hexagonal Ru (P6_3/mmc), Co solute atom at the (0001) surface, unreconstructed, B-type step (close-packed, triangular microfacet) on the vicinal (01-19) surface, mean terrace width 10.5 Å, alternating A and B steps, one Co per 8.1 Å of step edge, Co adatom at an fcc hollow site on the terrace
functional: PBEsol
remark: not checked against measurements; on a coarse k-mesh
energy relative to the most stable adatom site on the terrace: 0.26 eV

Cu (Fm-3m), solute Zn on the (111) surface, unreconstructed, with the B step (close-packed, with a triangular microfacet), on the vicinal (332) surface with terraces 11.7 Å wide, one Zn per 7.6 Å of step, with Zn as an adatom on the terrace, in an fcc hollow
functional: PBEsol
remark: not checked against measurements; on a coarse k-mesh
energy relative to the most stable adatom site on the terrace: 0.01 eV